First-principles data

Formula  System  Theory  IAO charge on the most negative donor atom [e]  q_IAO(most positive H) [e]
aqueous C2H4N4  singlet, protonated at ring N; ligand, in any protonation state: 3-amino-1,2,4-triazole  ωB97M-V/SMD//B3LYP-D4 with no outer waters  -0.55  0.373
aqueous C4H15N3²⁺  singlet, protonated at amine N ×2; ligand, in any protonation state: diethylenetriamine  ωB97M-V/SMD//B3LYP-D4 with no outer waters  -0.55  0.392